HSE12 run on Ir3Ni5Si8 (Cm, monoclinic), neutral Ir vacancy defect (Vac_Ir) (6-fold site), cell size N_atoms = 32 finished: N(E) within ~0.4 eV of E_F = 0.146 states/eV per atom
optB86b-vdW run on MoPt2Si3 (Pmc21, orthorhombic) finished: N(E) within ~0.4 eV of E_F = 0.226 states/eV per atom
r²SCAN run on NbSn5 (Pmma, orthorhombic), neutral Sn vacancy defect (Vac_Sn) (8-fold site), cell size N_atoms = 24 finished: N(E) within ~0.4 eV of E_F = 0.477 states/eV per atom
r²SCAN run on L12 NbRu3 finished: N(E) within ~0.4 eV of E_F = 1.059 states/eV per atom